- Sr2SeI2 (space group R-3m): HSE06+D3 ρ_calc 4.281 g/cm^3, average distance from each atom to its closest neighbor 3.203 angstrom, unit-cell parameter a 4.576 angstrom, unit cell dimension c 32.60 angstrom, average nearest-neighbor distance at the 6-coordinate Se site 3.174 angstrom
- Ti2Nb2B3 (space group R-3m): DFT (PBEsol) average DOS within approximately ±0.2 eV of the Fermi level 0.864 states/eV per atom